- Ni2ZrCN4 (space group Pmm2): r2SCAN+rVV10 formation energy -0.4 eV/atom
- ZnRh2O5 (space group P63/mmc): r2SCAN formation energy -0.9 eV/atom
- OsSbSe (space group P21/c): r2SCAN+rVV10 shear modulus 100 GPa, Young's modulus 246 GPa
- InGaGeTe (space group Pmma), (012) surface: r2SCAN+rVV10 work function 4.4 eV